HSE06+D3(BJ)//r²SCAN+rVV10 run on a single Ta adatom on monolayer 1T-PtSe2, including any reaction with the surface (remark: the same calculation in r2SCAN+rVV10 missed its lab check; an atom lies within the surface; it reacts with the surface, and a lower structure may well be missing) finished: −E_ads, relative to the free atom (positive for stable adsorption) = 7.37 eV
r²SCAN+rVV10 run on single Bi adatom supported on a MoS2 monolayer sheet, unreacted with the surface (remark: this method missed its lab check) finished: −E_ads, relative to the free atom (positive for stable adsorption) = 0.32 eV
DFT (PBEsol) run on a single Cu adatom on TiN(111), with a full layer of NH in the places of the next N, unreacted with the surface (remark: the same calculation in r2SCAN+rVV10 missed its lab check; an idealized termination) finished: −E_ads, relative to the free atom (positive for stable adsorption) = 2.36 eV
HSE06+D3(BJ)//r²SCAN+rVV10 run on single Ti adatom on monolayer h-BN, unreacted with the surface (remark: the same calculation in r2SCAN+rVV10 missed its lab check) finished: −E_ads, relative to the free atom (positive for stable adsorption) = 0.67 eV
DFT (PBEsol) run on single Mo adatom on fluorinated α-Al2O3(0001), with 15.3 bridging F per nm², unreacted with the surface (remark: the same calculation in r2SCAN+rVV10 missed its lab check) finished: −E_ads, relative to the free atom (positive for stable adsorption) = 0.01 eV
DFT (PBEsol) run on isolated Ti adatom on clean β-Si3N4(0001), including any reaction with the surface (remark: the same calculation in r2SCAN+rVV10 missed its lab check; it reacts with the surface, and a lower structure may well be missing; the surface is metastable, as it has a lower form) finished: −E_ads, relative to the free atom (positive for stable adsorption) = 7.27 eV
HSE06+D3(BJ)//r²SCAN+rVV10 run on single Re adatom supported on a WSe2 monolayer sheet, unreacted with the surface (remark: the same calculation in r2SCAN+rVV10 missed its lab check; rests on an intact structure that is metastable against reacting with the surface) finished: −E_ads, relative to the free atom (positive for stable adsorption) = 0.78 eV
DFT (PBEsol) run on isolated Ru adatom on clean β-Mo2N(001), unreacted with the surface (remark: the same calculation in r2SCAN+rVV10 missed its lab check; rests on an intact structure that is metastable against reacting with the surface) finished: −E_ads, relative to the free atom (positive for stable adsorption) = 6.06 eV
DFT (PBEsol) run on single Sb adatom on clean GaN(10-10), unreacted with the surface (remark: the same calculation in r2SCAN+rVV10 missed its lab check) finished: −E_ads, relative to the free atom (positive for stable adsorption) = 2.42 eV
r²SCAN+rVV10 run on single Ni adatom on clean InP(110), including any reaction with the surface (remark: this method missed its lab check; an atom lies within the surface; it reacts with the surface, and a lower structure may well be missing) finished: −E_ads, relative to the free atom (positive for stable adsorption) = 3.69 eV
rev-vdW-DF2 run on single Ti adatom supported on a WS2 monolayer sheet, unreacted with the surface (remark: the same calculation in r2SCAN+rVV10 missed its lab check) finished: −E_ads, relative to the free atom (positive for stable adsorption) = 2.16 eV
r²SCAN+rVV10 run on single W adatom on clean ZrN(100), unreacted with the surface (remark: this method missed its lab check) finished: −E_ads, relative to the free atom (positive for stable adsorption) = 4.08 eV
DFT (PBEsol) run on single Rh adatom on α-cristobalite SiO2(101) with 4.9 F per nm², unreacted with the surface (remark: the same calculation in r2SCAN+rVV10 missed its lab check; an atom lies within the surface) finished: −E_ads, relative to the free atom (positive for stable adsorption) = 1.44 eV
DFT (PBEsol) run on isolated Sb adatom on clean, distorted cubic TaN(100), unreacted with the surface (remark: the same calculation in r2SCAN+rVV10 missed its lab check; a soft, vacancy-free slab, unlike the real crystal) finished: −E_ads, relative to the free atom (positive for stable adsorption) = 3.24 eV
r²SCAN+rVV10 run on single W adatom on clean TaC(100), unreacted with the surface (remark: this method missed its lab check) finished: −E_ads, relative to the free atom (positive for stable adsorption) = 4.29 eV
DFT (PBEsol) run on isolated Al atom on H–Si(111) with one H bonded to every outermost Si atom, unreacted with the surface (remark: the same calculation in r2SCAN+rVV10 missed its lab check) finished: −E_ads, relative to the free atom (positive for stable adsorption) = 1.37 eV
HSE06+D3(BJ)//r²SCAN+rVV10 run on single Bi adatom on clean AlN(10-10), unreacted with the surface (remark: the same calculation in r2SCAN+rVV10 missed its lab check) finished: −E_ads, relative to the free atom (positive for stable adsorption) = 2.31 eV
RPBE run on Sn adatom on Cu(111), unreacted with the surface (remark: the same calculation in r2SCAN+rVV10 missed its lab check) finished: −E_ads, relative to the free atom (positive for stable adsorption) = 2.83 eV
rev-vdW-DF2 run on single Ti adatom on clean GaAs(110), including any reaction with the surface (remark: the same calculation in r2SCAN+rVV10 missed its lab check; it reacts with the surface, and a lower structure may well be missing) finished: −E_ads, relative to the free atom (positive for stable adsorption) = 4.03 eV
r²SCAN+rVV10 run on single rhodium adatom on the clean (100) surface of germanium with a p(2×2) buckled-dimer reconstruction, including any reaction with the surface (remark: this method missed its lab check; an atom lies within the surface; it reacts with the surface, and a lower structure may well be missing) finished: −E_ads, relative to the free atom (positive for stable adsorption) = 4.75 eV
rev-vdW-DF2 run on single W adatom supported on a MoSe2 monolayer sheet, unreacted with the surface (remark: the same calculation in r2SCAN+rVV10 missed its lab check; rests on an intact structure that is metastable against reacting with the surface) finished: −E_ads, relative to the free atom (positive for stable adsorption) = 1.74 eV
HSE06+D3(BJ)//r²SCAN+rVV10 run on Sb_1 on bare monoclinic HfO2(-111), unreacted with the surface (remark: the same calculation in r2SCAN+rVV10 missed its lab check) finished: −E_ads, relative to the free atom (positive for stable adsorption) = 1.38 eV
rev-vdW-DF2 run on single Ag adatom on bare wurtzite ZnO(10-10), unreacted with the surface (remark: the same calculation in r2SCAN+rVV10 missed its lab check) finished: −E_ads, relative to the free atom (positive for stable adsorption) = 1.15 eV
DFT (PBEsol) run on a single Pt adatom on Al(111), unreacted with the surface (remark: the same calculation in r2SCAN+rVV10 missed its lab check; the program warned about an electronic state) finished: −E_ads, relative to the free atom (positive for stable adsorption) = 6.73 eV